perovskite PbTiO3, stress-free, space group P4mm, pseudocubic axes a ≤ b ≤ c by PBEsol (remark: the same calculation in PBEsol on the r2SCAN+rVV10 structure missed its lab check; functionals give different forms of the perovskite cell) → optical dielectric constant ε$_{opt}$ (E ∥ a) 7.18, ε$_{∞}$ along b 7.18, high-frequency relative permittivity parallel to the c axis 6.62
a-SiO$_{2}$ slab with 4.1 surface OH per nm², reaction O-H* + RuCpEt(CO)2 → O-RuEt(CO)2* + CpH (RuCpEt(CO)2 = dicarbonyl(cyclopentadienyl)(ethyl)ruthenium) at a full inhibitor layer of (dimethylamino)trimethylsilane (bound by SiMe3(NMe2) + H* → SiC3H9* + C2H7N; 2.8 per nm²), cell footprint 1.45 nm², gas pressure set to 10 Pa by transition-state theory on r²SCAN+rVV10 (remark: not checked against measurements; one patch of a glass that a learned potential made; the separated products may be too high; the slab has a lower form; with estimated vibrations) → E$_{A}$ (Arrhenius) for volatile product desorption at 250 °C 0.55 eV, base-10 logarithm of the Arrhenius A factor for release of the gaseous product from the surface, in s⁻¹, at 250 °C 16.6, log10 k$_{des}$ (k$_{des}$ in s⁻¹) for the gaseous product at 250 °C 11.3
wurtzite AlN with Be on 8.33% of the cation sites and Sn on 8.33% of the cation sites, stress-free, one quasi-random Al40Be4Sn4N48 cell by r²SCAN → longitudinal bulk acoustic wave velocity along the c axis, open circuit 10.10 km s⁻¹
W on Hf's site in free-standing monolayer 1T-HfSe2 by HSE06 (remark: such values missed their lab check) → transition level ε(2+/+) measured from the VBM -0.29 eV, transition level ε(2+/+) measured down from the CBM 1.65 eV, vacuum-referenced (+2/+1) charge transition level -6.42 eV, transition level ε(+/0) measured from the VBM 0.16 eV, transition level ε(+/0) measured down from the CBM 1.20 eV, vacuum-referenced (+1/0) charge transition level -5.98 eV
the gas-phase abstraction Rh(cod)Cp + H → Rh(cyclo[CH2CH2CHCHCH2CHCHCH])Cp + H2, cod: 1,5-cyclooctadiene by transition-state theory with Eckart tunneling on PBE0-D3(BJ)//ωB97X-D3(BJ) (remark: not checked against measurements) → log10 of the high-pressure-limit rate constant (cm³ molecule⁻¹ s⁻¹) at 100 °C -11.1, log10 of the high-pressure-limit rate constant (cm³ molecule⁻¹ s⁻¹) at 200 °C -11.0, log10 of the high-pressure-limit rate constant (cm³ molecule⁻¹ s⁻¹) at 300 °C -10.9, log10 of the high-pressure-limit rate constant (cm³ molecule⁻¹ s⁻¹) at 400 °C -10.8
Si-Si oxidation in SiH$_{2}$(SiH$_{3}$)-SiH$_{3}$ (Si cluster model) by aqueous H$_{2}$O$_{2}$ + HCl, concerted oxidation pathway, 3 extra explicit waters, 1 mol L⁻¹ pre-associated etchant by ωB97M-V/SMD//B3LYP-D4 (remark: this method missed its lab check) → in vacuo electronic energy contribution to the free energy of activation at 25 °C 73.7 kJ mol⁻¹, implicit solvation contribution to the free energy barrier at 25 °C 20.0 kJ mol⁻¹, ΔZPVE term in ΔG‡ (25 °C) -1.7 kJ mol⁻¹, thermal enthalpy part of the Gibbs energy barrier at 25 °C 0.6 kJ mol⁻¹, −TΔS contribution to ΔG‡ at 25 °C 50.5 kJ mol⁻¹
reaction IrCl3* + Al* → IrCl2* + AlCl* on the Ir(111) surface by rev-vdW-DF2 → breaking Ir-Cl bond distance at the TS 2.35 Å, Cl-Al bond length in the transition state (forming bond) 3.25 Å, magnitude of the TS imaginary frequency with the slab atoms held fixed 43 cm^-1, transition-state net Bader charge of the adsorbate 0.60 e
Rh (space group Fm-3m), Sn on Rh's site at the 1/2⟨110⟩ 60° dislocation, Burgers vector 1/2⟨110⟩, line along ⟨110⟩, glide plane (111), one defect per 8.0 Å of line by PBEsol (remark: the same calculation in r2SCAN missed its lab check in other metals) → dislocation binding energy E$_{b}$ (E$_{b}$ > 0 means attraction) 0.66 eV
gaseous Ir(C5Me5)(C2H4)⁻, doublet, anion of: (ethylene)(pentamethylcyclopentadienyl)iridium by ωB97X-D3(BJ) → distance from the Ir centre to the nearest ligand C atom 2.074 Å, max. central atom-ligand distance d(Ir-C) 2.252 Å, C2H4-Ir-C5Me5 angle 169 degrees
surface reaction OC(O)C(O)CC(O)O_ads → CC(O)C(O)O_ads + CO$_{2}$_ads over Cu(111) by harmonic transition-state theory on RPBE//rev-vdW-DF2 → log10(k$_{1}$/s⁻¹), forward step, T = 200 °C 8.5, log10(k$_{1}$/s⁻¹), forward step, T = 300 °C 9.4, log10(k$_{1}$/s⁻¹), forward step, T = 400 °C 10.0, log₁₀(k_−1/s⁻¹), reverse step, per site with θ = 1 for each reacting adsorbate, T = 300 °C 1.4
Cu$_{2}$As (space group P4/nmm, No. 129) by PBEsol + Boltzmann transport (remark: the same calculation in r2SCAN missed its lab check) → phonon-limited electrical resistivity along a at 673 K 27.6 micro-ohm cm, electrical resistivity due to phonon scattering at 673 K, current along c 35.8 micro-ohm cm, ρ$_{ph}$,avg at 673 K (average over directions) 29.9 micro-ohm cm
pair of neutral I and Os atoms in vacuum, lowest electronic state found, relative to the separated-atom limit by scalar-relativistic MP2 (remark: not checked against measurements) → interaction energy ΔE$_{int}$ at 0.5 Å 4305.1 eV, interaction energy ΔE$_{int}$ at 0.6 Å 2392.3 eV, interaction energy ΔE$_{int}$ at 0.7 Å 1381.3 eV, interaction energy ΔE$_{int}$ at 0.8 Å 821.3 eV, interaction energy ΔE$_{int}$ at 0.9 Å 509.3 eV, interaction energy ΔE$_{int}$ at 1 Å 324.8 eV
Ta$_{2}$N (space group P-31m, No. 162), titanium hopping between interstitial positions by optB86b-vdW on r²SCAN geometries (remark: not checked against measurements; a lower, disordered structure isn't counted; a lower path may be missing) → E$_{m}$ in the (001) plane 0.83 eV, E$_{m}$ (3D) 0.88 eV, dissolution energy of Ti at the rate-limiting saddle point (reference: bulk titanium) 7.58 eV
SiC (space group P63mc), interstitial C at the Si core of the basal 30° Shockley partial, 4H polytype, Burgers vector 1/3⟨1-100⟩, line along ⟨11-20⟩, glide plane (0001), core structure: glide set, with its core atoms paired along the line, one defect per 12.3 Å of line by r²SCAN (remark: not checked against measurements) → bulk defect level (-1/-2) above E$_{v}$ 2.32 eV
gas-phase protolysis Ir(acac)(CO)2 + HN(CH3)2 → Ir(N(CH3)2)(CO)2 + Hacac, Hacac: acetylacetone (enol), acac: acetylacetonate by transition-state theory with Eckart tunneling on PBE0-D3(BJ)//ωB97X-D3(BJ) (remark: the same calculation in ωB97M-V missed its lab check on rates; a lower saddle may exist) → log10 of the high-pressure-limit rate constant (cm³ molecule⁻¹ s⁻¹) at 100 °C -27.2, log10 of the high-pressure-limit rate constant (cm³ molecule⁻¹ s⁻¹) at 200 °C -24.6, log10 of the high-pressure-limit rate constant (cm³ molecule⁻¹ s⁻¹) at 300 °C -22.8, log10 of the high-pressure-limit rate constant (cm³ molecule⁻¹ s⁻¹) at 400 °C -21.6
supported Ag_3 cluster on bare GaAs(110), lowest-energy geometry found, no chemical reaction with the support by r²SCAN+rVV10 (remark: this method missed its lab check; the program warned about an electronic state) → E$_{b}$ = [n E$_{adatom}$/slab − E$_{cluster}$/slab − (n − 1) E$_{slab}$]/n 0.44 eV, detachment energy of one atom to an isolated adatom 0.39 eV, formation energy per metal atom (reference: bulk metal) 0.86 eV, E$_{b}$ = (E$_{slab}$ + n E$_{atom}$ − E$_{cluster}$/slab)/n 2.31 eV